According to PET-OMat-S (machine-learned potential), triclinic zinc cadmium antimonide ZnCd3Sb8 [No. 1] has a bulk modulus of 32 GPa. According to HSE06, MgTi2Ir3 [P4/mmm] has a bulk modulus of 181 GPa. At the PBEsol level, In4GaP4Bi [Imm2] shows a bulk modulus of 60 GPa. According to LDA, tetragonal magnesium phosphide MgP2 [No. 98] has a bulk modulus of 51 GPa.